AM05 run on BaFe2S4 (space group I4/m, #87), under uniaxial strain of -1% in the [001] direction finished: energy relative to the unstrained cell = 1.110 meV/atom, uniaxial stress, positive in tension = -1.818 GPa
revTPSS run on La2NCl3 (space group Ibam, #72) finished: computed smallest direct gap = 3.438 eV
MACE-MPA-0 (machine-learned potential) run on yavapaiite-type BaMoP2O8, under uniaxial strain of -1% in the [001] direction finished: energy relative to the unstrained cell = 0.340 meV/atom, uniaxial stress, positive in tension = -0.724 GPa
PET-OMAD-S+D3(BJ) (machine-learned potential) run on 1T-SnSSe, under biaxial strain of -1% in the (0001) plane finished: energy relative to the unstrained cell = 1.699 meV/atom, mean in-plane stress, positive in tension = -1.227 GPa
r2SCAN run on Ge9Sn2Si (space group Cm, #8) finished: volume = 24 Å³/atom
SevenNet-0 (machine-learned potential) run on HfTaNb2C4 (space group P-6m2, #187), under uniaxial strain of -2.25% in the [0001] direction finished: volume = 14 Å³/atom
PBE run on NiAuIn2 (space group P2/m), +1.5% biaxial strain in the (100) plane finished: density of states within about 0.4 eV of the Fermi level = 0.385 states/eV per atom, mean in-plane stress, positive in tension = 1.710 GPa
PET-OMat-S (machine-learned potential) run on Sn4S2SeTe (space group C2/m, #12) finished: energy of formation = -0.4 eV/atom
WC run on TiMoCo4 (space group F-43m, #216) finished: computed band gap = 0.0 eV
LDA run on Ca3AsBr3 (space group Pm-3m, #221), fixed Ca3AsCl3 cell finished: bulk modulus = 60 GPa
AM05 run on Pb2ZrTiO6 (space group P4mm, #99), under biaxial strain of -3% in the (001) plane finished: computed band gap = 1.7 eV
PBE run on VS2, nanosheet, uniaxial strain of -1.5% parallel to the shortest primitive vector finished: electron affinity = 5.8 eV
SevenNet-0 (machine-learned potential) run on EuGa2Al2 (space group I4/mmm, #139) finished: volume = 20 Å³/atom
PBE+U run on Gd2Pd2Ge (space group Fdd2, #43) finished: computed gap between filled and empty bands at the mesh's k-points, which can be wider than the band gap (0 if under 0.1 eV) = 0.00 eV
LDA run on Pb2SeTe (space group R-3m, #166) finished: energy of formation = -0.4 eV/atom
LDA run on HfZrTaSe6, nanosheet (remark: doubtful) finished: density of states within about 0.2 eV of the Fermi level = 0.432 states/eV per atom
HSE06 run on GeO (space group Pnma, #62) finished: computed band gap = 2.1 eV
PBE run on Fe3CoPt3Ni5 (space group Pmmm, #47) finished: net moment = 1.3 μB/atom
PBEsol run on HfZrC2 (space group P4/mmm, #123) finished: density of states within about 0.2 eV of the Fermi level = 0.144 states/eV per atom
rVV10 run on Ti2Ta3C5 (space group C2/m, #12) finished: density of states within about 0.2 eV of the Fermi level = 0.308 states/eV per atom
PBE run on Zn2SSe (space group P-4m2, #115) (remark: without LO-TO splitting) finished: top optical phonon = 270 cm-1
PBE run on Ba5P4 (space group Pnma, #62), under uniaxial strain of -0.8% in the [001] direction finished: hole mass (harmonic mean over directions) = 0.612 m_e
rev-vdW-DF2 run on SnNbMoSe6 (space group P3m1, #156) finished: density = 6.378 g/cm³, mean distance to the nearest neighbour = 2.631 Å, lattice constant a = 3.575 Å, lattice constant c = 18.38 Å, mean distance from the Nb site to its 6 nearest neighbours = 2.628 Å
SevenNet-l3i5+D3(BJ) (machine-learned potential) run on Cu2InAlTe4 (space group I-4, #82) finished: bulk modulus = 54 GPa